r²SCAN+rVV10 run on AlEt3 adsorbed on α-cristobalite SiO2(101) with 4.9 F per nm², coverage 0.61 per nm², intact finished: length of the shortest adsorbate-to-surface Al-F bond = 2.23 Å, largest Δd(Al-C) on adsorption = 0.013 Å
RPBE//rev-vdW-DF2 run on reaction Al(CH3)2Cl* → Al(CH3)Cl* + CH3* on Al-terminated γ-TiAl(110) precovered with 17.5 Al per nm², 1.37 nm² cell (remark: the barrier may be too high, as the path starts above the reactants' lowest state) finished: transition-state energy referenced to the vapour-phase reactant = 0.27 eV, change in transition-state energy from the clean surface, with both energies relative to the gas = 0.69 eV
r2SCAN run on Zr diffusion within the Σ5 symmetric tilt grain boundary with (310) boundary plane and [001] tilt axis in fcc Cu (remark: this method missed its lab check) finished: Q along [1-30] (formation + migration) = 2.28 eV
r2SCAN run on low-density amorphous InGaZnO4 (5.53 g/cm³), Ga atom (bonded to 5 O; 3.34 Å from the defect) at two interstitial H from a split H2 (charge 0; as one H on metal and a hydroxyl; the metals nearest to either H are Zn at 1.7 Å, Zn at 1.7 Å, Zn at 2.3 Å, Ga at 2.4 Å and Ga at 2.6 Å) (remark: such values missed their lab check; a learned potential made the glass) finished: ⁷¹Ga quadrupolar coupling constant C_Q = 17.9 MHz, quadrupolar asymmetry = 0.71
DD-PBE0 on HSE06 geometries run on β-Ga2O3 in C2/m, Li on Ga's site next to Li on Ga's site, charge -1, spin 1/2, on the Ga site with 4 O at a mean 1.84 Å and the Ga site with 4 O at a mean 1.84 Å, about C2 symmetry, nucleus: O with 2 Ga at 1.84 to 1.94 Å and 1 Li at 1.91 Å, with the most spin, mean of 2 alike finished: ¹⁷O isotropic hyperfine coupling constant = -91.7 MHz, ¹⁷O dipolar hyperfine coupling T (A∥ = a_iso + 2T) = -79.9 MHz, nuclear quadrupole coupling constant of ¹⁷O = 6.20 MHz, site spin magnetisation (Voronoi-cell integration) = 0.493 electrons
r²SCAN-D4//ωB97X-D3(BJ) run on gaseous Cr(C6H6)(CO)2, name: (benzene)dicarbonylchromium (remark: not checked against measurements) finished: VDE (anion) = 1.51 eV
RPBE//rev-vdW-DF2 run on CH2C(CH)N adsorbed on the Al/Cu-terminated (001) surface of η2-CuAl, indexed with b < c < a (remark: the same calculation in rev-vdW-DF2 missed its lab check; the surface itself rearranges) finished: E_f [CH4(g)/NH3(g)/H2(g) reference] = 4.80 eV
HSE06 + one-dimensional multiphonon theory run on rutile SnO2 in P4_2/mnm, tetragonal, Ni_Sn, net spin 0 μB at charge 0 and 1 μB at charge -1, in a metastable form at charge -1 (remark: other routes probably dominate; depends on where the coupling is taken; such values missed their lab check badly, and real capture can be far faster) finished: direct multiphonon hole capture cross-section at 300 K, charge state -1 = 1.1e-19 cm², direct multiphonon hole capture cross-section at 150 K, charge state -1 = 1.7e-19 cm², direct multiphonon hole capture cross-section at 450 K, charge state -1 = 9.8e-20 cm², hole trapping coefficient at 300 K via direct multiphonon emission, trap charge state -1 prior to capture = 1.1e-12 cm³/s, local Arrhenius activation energy of the cross-section for capturing a hole at charge -1, near 300 K = -0.01 eV
HSE06 ΔSCF on r²SCAN+rVV10 geometries run on bare a-Al2O3, Ru atom (bonded to 10 C, and to Al of the surface) of intact adsorbed RuCp2, coverage 0.90 per nm² (remark: its lab check passed, but had no case like this; one small patch, and a learned potential made the glass; its calibration, in a metal, may not carry over; a bond of the surface opens; less sure for a transition metal in a compound) finished: Ru 3d5/2 binding energy (referenced to the vacuum level of the adsorbate-free surface, calibrated to one measured line) = 288.03 eV
PBE0-D3(BJ) on r²SCAN+rVV10 geometries run on amorphous TiSi2O6 network, one HCl molecule, at one cell's bottleneck, in a ring of 1 Ti, 7 Si and 8 O atoms, centred 1.76 Å from the nearest atom of the undisturbed glass, closest contact H to O 1.69 Å (remark: not checked against measurements; a learned potential made the glass; bonds of the glass change; for the intact gas, which may also react with the glass; counted from a lower form of the glass) finished: E_a for permeation (highest transition state on the easiest route through the glass vs. the free gas) = 2.29 eV, migration barrier from the lowest-energy site to the highest saddle point on the most favorable path through the glass = 2.50 eV
optB88-vdW on rev-vdW-DF2 geometries run on bare Ta(110), ordered monolayer of the amine C4H11N (R-NH2 → RNH2*, R = butyl), 4.35 molecules per nm², 1 per cell (remark: not checked against measurements) finished: energy change per molecule on reaction of the gas with the uncoated surface (negative if energy is released) = -1.39 eV
HSE06 on r²SCAN+rVV10 geometries run on O-deficient orthorhombic Pca2_1 Hf0.5Zr0.5O2 with uncompensated vacancies on 1.56% of the O sites, (111) film at +2% biaxial strain, one quasi-random Hf16Zr16O63 cell, lowest unconstrained path found for polarization reversal in 32 formula units (remark: not checked against measurements; the saddle is unconfirmed; may be too low; a path that begins at a vacancy wasn't tried) finished: polarisation switching barrier = 25.0 meV per formula unit
ωB97M-V/C-PCM//B3LYP-D4 with no outer waters run on aqueous equilibrium [Cu(C3H4N2)2]⁺ + C3H4N2 ⇌ [Cu(C3H4N2)3]⁺, ligand, in any protonation state: imidazole (remark: the same calculation in ωB97M-V/SMD missed its lab check) finished: decadic logarithm of the complexation constant at 25 °C = -0.5
r²SCAN on HSE06 geometries run on Si, Ga_Si–Cr_i, charge 0, spin 5/2, about C3v symmetry, nucleus: Cr with 9 Si at 2.50 to 2.76 Å and 1 Ga at 2.51 Å, part of the defect and with the most spin (remark: transition-metal guests' couplings missed their lab check; the orbital term is left out, and may be large; in a test radical the isotropic part was over 25% off the all-electron value) finished: A_iso(⁵³Cr) = 7.53 MHz, ⁵³Cr dipolar hyperfine coupling A_dip (A∥ = A_iso + 2A_dip) = -0.07 MHz
ωB97X-D3(BJ) run on gaseous YCp2(SiH3)⁺, doublet, rearranged, cation of: bis(cyclopentadienyl)(silyl)yttrium finished: minimum internuclear distance r_min(Y–C) = 2.548 Å, Y-Si internuclear distance = 2.986 Å
harmonic transition-state theory on rev-vdW-DF2 run on dissociation of adsorbed SiI3N(CH3)2 to adsorbed N(CH3)2 and SiI3 on Si-terminated HfSi(210) (lattice constants b < c < a) (remark: this method missed its lab check on barriers; an adsorbate has partly split; it probably has a faster way to split; only an estimate, as no saddle converged) finished: log10 k_fwd (s⁻¹) at 200 °C = 10.3, log10 k_fwd (s⁻¹) at 300 °C = 10.6, log10 k_fwd (s⁻¹) at 400 °C = 10.7, log10 of the reverse rate coefficient in s⁻¹ per surface site at 300 °C, for unit coverages of the reacting species = 5.0
HSE06 run on 3C-SiC in F-43m, cubic, Ag_Si, 3C polytype, charge +1, spin 1, about C3v symmetry, nucleus: C with 3 Si at 1.85 to 1.88 Å and 1 Ag at 2.13 Å, with the most spin, mean of 3 alike finished: ¹³C Fermi contact term a = 20.0 MHz, anisotropic ¹³C HFC A_aniso (A∥ = A_iso + 2A_aniso) = 19.0 MHz, site spin magnetisation (Voronoi-cell integration) = 0.417 electrons, PAW-sphere s spin population of the atom = 0.013 electrons, integrated p spin density inside the atomic PAW sphere = 0.225 electrons
RPBE//rev-vdW-DF2 run on loss of a C atom from CCCHCC* to the Al/Ru-terminated RuAl(110) surface, leaving CCHCC* + C* (remark: not checked against measurements) finished: surface reaction energy ΔE, each adsorbate in its own cell = -0.33 eV
r²SCAN+rVV10//rev-vdW-DF2 run on reaction Ru(acac)3* → Ru(acac)2* + acac* on Ru(10-15) precovered with 5.9 CO per nm², 1.69 nm² cell, acac: acetylacetonate (remark: the same calculation in rev-vdW-DF2 missed its lab check on clean surfaces' barriers) finished: activation barrier relative to the adsorbed reactant = 0.42 eV, change in transition-state energy from the clean surface, with both energies relative to the gas = 0.99 eV
r2SCAN run on Pd in Fm-3m, cubic, in tension along [100], other stresses relaxed (remark: a lower, probably false magnetic state was set aside) finished: separation of the neighboring palladium atoms pulled apart most under tensile loading to 0% strain = 2.765 Å, separation of the neighboring palladium atoms pulled apart most under tensile loading to 1% strain = 2.773 Å, separation of the neighboring palladium atoms pulled apart most under tensile loading to 2.5% strain = 2.785 Å, separation of the neighboring palladium atoms pulled apart most under tensile loading to 5% strain = 2.808 Å
r²SCAN+rVV10//rev-vdW-DF2 run on reaction cyclo[CH(O)CHCHCHCH]* → (Cp)* + O* on Rh(111) precovered with 9.9 O per nm², 1.01 nm² cell (remark: the same calculation in rev-vdW-DF2 missed its lab check on clean surfaces' barriers; the layer rearranges into a higher form than its reference, and a lower one may exist; the search may have missed a lower arrangement of the layer; the slab's lower magnetic state isn't used) finished: reverse activation energy relative to the separately adsorbed products = 1.98 eV
HSE06 run on orthorhombic PbZrO3, Mo_Pb, on the 4h site with 8 O neighbours at a mean 2.73 Å (remark: this charge state isn't settled) finished: d_min(Mo–O), q = +1 = 1.99 Å, off-center displacement of Mo (charge state +1) = 0.69 Å, d_min(Mo–O), q = 0 = 2.08 Å, off-center displacement of Mo (charge state 0) = 1.23 Å, d_min(Mo–O), q = -1 = 2.07 Å, off-center displacement of Mo (charge state -1) = 1.26 Å
RPBE run on substitutional Ni on the Sc site at the Σ5 (310)[001] symmetric tilt grain boundary in L1₂-ordered Al3Sc, one solute atom per 1.06 nm² (remark: not checked against measurements; the solute relaxes over 1 Å off that site) finished: energy of the solute at its most stable segregation site minus that on a substitutional site in bulk Al3Sc = -0.94 eV
r²SCAN-D4//ωB97X-D3(BJ) (ωB97X-V for some structures) run on entrance-channel complex of the gas-phase RuO(OH)F3 + H2O → RuO(OH)2F2 + HF protolysis, singlet (remark: not checked against measurements) finished: ΔH(298 K) relative to separated reactants = -43.6 kJ/mol
r²SCAN on HSE06 geometries run on GaN, Ge_Ga–F_i, charge +1, spin 1/2, about C1 symmetry, nucleus: Ga with 4 N at 1.95 to 1.97 Å, 2.65 Å from the atom with the most spin (remark: this charge is never the stable one) finished: ⁶⁹Ga quadrupolar coupling constant C_Q = -3.11 MHz, site spin magnetisation (Voronoi-cell integration) = -0.002 electrons
harmonic transition-state theory on rev-vdW-DF2 run on formation of CoCl* and Cl* from CoCl2* on the Co/Si-terminated CoSi(100) slab at an initial coverage of 13.7 Si* per nm², 1.17 nm² cell (remark: this method missed its lab check on clean surfaces' barriers; the saddle has no imaginary mode on a rigid slab) finished: reactive sticking coefficient at 300 °C (log10) = 0.0
PBEsol on r²SCAN+rVV10 geometries run on metal-ferroelectric-metal stack of (111)-oriented Pca2_1 Hf0.5Zr0.5O2 and Rh(111) electrodes at zero bias, 6 cation planes thick, ordered alloy, fcc Rh strained to fit the film, abrupt single-domain model, polarization counted from cubic fluorite, with 1/2 O removed and 1/2 F added for each outermost cation at its top interface, polarized toward the top interface (remark: not checked against measurements) finished: out-of-plane E-field in the film (negative if depolarizing) = -0.3 MV/cm
r²SCAN with semicore states run on amorphous oxide of In and Zn in the atomic ratio 2:1, 24 Zn atoms, defect-free, quenched sample 3 (remark: such values missed their lab check; a learned potential made the glass) finished: average absolute nuclear quadrupole coupling constant C_Q of ⁶⁷Zn across all sites = 23.7 MHz, mean zinc-67 quadrupolar coupling magnitude C_Q for the 19 atoms with 4 oxygen nearest neighbours = 23.8 MHz, mean zinc-67 quadrupolar coupling magnitude C_Q for the 4 atoms with 5 oxygen nearest neighbours = 15.7 MHz
binary-encounter-Bethe (BEB) theory on Hartree-Fock orbitals with an ωB97M-V threshold run on gaseous MgH(OH), name: hydrido(hydroxo)magnesium (remark: this method missed its lab check) finished: maximum total electron ionization cross section σ_max = 5.01 Å²
r2SCAN run on amorphous oxide of In and Zn in the atomic ratio 5:1, In atom (bonded to 6 O; 3.99 Å from the defect) at an O vacancy holding one H (charge -1; as H on metal; the missing O was bonded to 4 In; nearest metals In at 1.9 Å, In at 2.0 Å, In at 2.3 Å, In at 2.9 Å and Zn at 3.7 Å) (remark: not checked against measurements; a learned potential made the glass; it may ionize in a larger cell; metals trap two of the electrons, and in HSE06 such forms are almost never as stable as charge +1; without the cell's charged background, about 0.2 eV higher per unit of positive charge; with the core hole its sign may differ) finished: initial-state chemical shift of the In 1s binding energy from its mean in the defect-free film = -0.71 eV, defect-induced initial-state shift in the In 1s binding energy of the same atom = -0.09 eV
r2SCAN run on R3m-structured InGaZnO4 with 7.7×10²⁰ Br atoms per cubic centimeter in place of 1.56% of its O atoms, crystal with Ga and Zn in separate layers, periodic array of neutral dopants, site beside 1 Ga and 3 Zn, at the undoped r2SCAN lattice (remark: not checked against measurements) finished: direction-averaged linear strain of the lattice at zero stress = 0.482 %, Δc/c upon cell relaxation = 0.989 %, lattice strain perpendicular to the c axis upon cell relaxation = 0.228 %, linear lattice strain per unit dopant concentration = 6.28 Å^3, theoretical bandgap shift caused solely by the dopants' lattice strain = -0.069 eV
r²SCAN+rVV10 run on Gd replacing a host Hf atom at the head-to-tail 90° domain wall lying in the (011) plane of orthorhombic Hf0.5Zr0.5O2 (Pca2_1, No. 29), a twin that exchanges b and c, by the operation (a,c,b), cations ordered in planes that alternate along a, charge -1, defect at (0, 0, 0) of the non-polar parent's cell, one defect per 75 Å² of wall, wall moving with oxygen staying in its cation tetrahedron (remark: not checked against measurements) finished: domain-wall propagation barrier in the absence of the defect, at equal wall area = 0.067 eV